Q: What does r2SCAN give for La₂Pt₂In (space group Cmmm)?
A: The real relative permittivity (n² − k²) at 633 nm is -1.3 and the imaginary part of the dielectric function at 633 nm is 14.

Task: estimate the r2SCAN result for Ca3Ni4Al7 (space group C2/m).
Answer: real relative permittivity (n² − k²) at 633 nm -7.8 and imaginary part of the dielectric function at 633 nm 18

Q: What does r2SCAN give for V₆WRh (space group Cmmm)?
A: The real relative permittivity (n² − k²) at 633 nm is -3.9 and the imaginary part of the dielectric function at 633 nm is 28.

Task: estimate the r2SCAN result for Au2PdIn (space group F-43m).
Answer: real relative permittivity (n² − k²) at 633 nm -7.3 and imaginary part of the dielectric function at 633 nm 2.7

Task: estimate the r2SCAN result for Sc8Ti (space group I4/mmm).
Answer: real relative permittivity (n² − k²) at 633 nm -2.0 and imaginary part of the dielectric function at 633 nm 13

Q: What does r2SCAN give for LaMgCuGa (space group F4̄3m)?
A: The real relative permittivity (n² − k²) at 633 nm is -8.2 and the imaginary part of the dielectric function at 633 nm is 22.

Task: estimate the r2SCAN result for CaScRh₄ (space group F4̄3m).
Answer: real relative permittivity (n² − k²) at 633 nm -16 and imaginary part of the dielectric function at 633 nm 26

Q: What does r2SCAN give for Pd₂SnBi (space group Pbcm)?
A: The real relative permittivity (n² − k²) at 633 nm is -17 and the imaginary part of the dielectric function at 633 nm is 13.

Task: estimate the r2SCAN result for BaTaS₃ (space group Pm3̄m).
Answer: real relative permittivity (n² − k²) at 633 nm 5.2 and imaginary part of the dielectric function at 633 nm 1.5

Q: What does r²SCAN+U give for AgNi₃O₂F₆ (space group P3̄m1)?
A: The real relative permittivity (n² − k²) at 633 nm is -0.09 and the imaginary part of the dielectric function at 633 nm is 4.5.

Task: estimate the r2SCAN result for IrGa₂ (space group Pnma).
Answer: real relative permittivity (n² − k²) at 633 nm 14 and imaginary part of the dielectric function at 633 nm 14

Q: What does r2SCAN give for Zn₃Al (space group C2/m)?
A: The real relative permittivity (n² − k²) at 633 nm is -29 and the imaginary part of the dielectric function at 633 nm is 9.0.

Task: estimate the r2SCAN result for Ni₇Ge₃ (space group C2/m).
Answer: real relative permittivity (n² − k²) at 633 nm -7.1 and imaginary part of the dielectric function at 633 nm 20

Task: estimate the r2SCAN result for Hf₂ZnN (space group P6₃/mmc).
Answer: real relative permittivity (n² − k²) at 633 nm 1.5 and imaginary part of the dielectric function at 633 nm 21

Task: estimate the r2SCAN result for CaLa4Y3S8 (space group R-3m).
Answer: real relative permittivity (n² − k²) at 633 nm -2.8 and imaginary part of the dielectric function at 633 nm 2.1

Task: estimate the r2SCAN result for Ni₇B₃ (space group P6₃mc).
Answer: real relative permittivity (n² − k²) at 633 nm -3.8 and imaginary part of the dielectric function at 633 nm 18

Task: estimate the r2SCAN result for CaTiIr₂Si (space group I4̄m2).
Answer: real relative permittivity (n² − k²) at 633 nm 6.1 and imaginary part of the dielectric function at 633 nm 10

Task: estimate the r2SCAN result for Y₅NbN₆ (space group C2/m).
Answer: real relative permittivity (n² − k²) at 633 nm 1.3 and imaginary part of the dielectric function at 633 nm 2.7

Q: What does r²SCAN+rVV10 give for Ta₂RhTe₆ (space group C2/m)?
A: The real relative permittivity (n² − k²) at 633 nm is 4.4 and the imaginary part of the dielectric function at 633 nm is 11.

Q: What does r2SCAN give for Ni5In3Ge2 (space group Cmcm)?
A: The real relative permittivity (n² − k²) at 633 nm is -0.11 and the imaginary part of the dielectric function at 633 nm is 16.

Task: estimate the r2SCAN result for Rh₅Ga₂Al (space group Pbam).
Answer: real relative permittivity (n² − k²) at 633 nm -3.1 and imaginary part of the dielectric function at 633 nm 29

Task: estimate the r2SCAN result for Sc₃Ni₇Si₄ (space group C2/m).
Answer: real relative permittivity (n² − k²) at 633 nm -1.6 and imaginary part of the dielectric function at 633 nm 22

Q: What does r2SCAN give for NiPt₂Sn₄ (space group R3̄m)?
A: The real relative permittivity (n² − k²) at 633 nm is -2.6 and the imaginary part of the dielectric function at 633 nm is 21.

Q: What does r2SCAN give for LaNi₂Al (space group P6₃/mmc)?
A: The real relative permittivity (n² − k²) at 633 nm is -2.7 and the imaginary part of the dielectric function at 633 nm is 17.

Q: What does r2SCAN give for CaMgZn (space group Cmcm)?
A: The real relative permittivity (n² − k²) at 633 nm is -16 and the imaginary part of the dielectric function at 633 nm is 12.

Q: What does r2SCAN give for Cr₂GeC (space group R3̄m)?
A: The real relative permittivity (n² − k²) at 633 nm is 1.4 and the imaginary part of the dielectric function at 633 nm is 26.

Task: estimate the r2SCAN result for Ba₂PdGaAl₆ (space group R3̄m).
Answer: real relative permittivity (n² − k²) at 633 nm 7.5 and imaginary part of the dielectric function at 633 nm 27

Task: estimate the r2SCAN result for SrAg₂Ga₂ (space group I4/mmm).
Answer: real relative permittivity (n² − k²) at 633 nm -9.8 and imaginary part of the dielectric function at 633 nm 13

Q: What does r2SCAN give for Hf4InGaC2 (space group P-6m2)?
A: The real relative permittivity (n² − k²) at 633 nm is 3.6 and the imaginary part of the dielectric function at 633 nm is 20.

Q: What does r2SCAN give for RhIrPt₂ (space group Pmm2)?
A: The real relative permittivity (n² − k²) at 633 nm is -30 and the imaginary part of the dielectric function at 633 nm is 28.

Task: estimate the r2SCAN result for BaIn₂Ga₂ (space group I4/mmm).
Answer: real relative permittivity (n² − k²) at 633 nm -2.7 and imaginary part of the dielectric function at 633 nm 21

Task: estimate the r2SCAN result for Ca2Ni3Ga (space group P63/mmc).
Answer: real relative permittivity (n² − k²) at 633 nm -8.9 and imaginary part of the dielectric function at 633 nm 16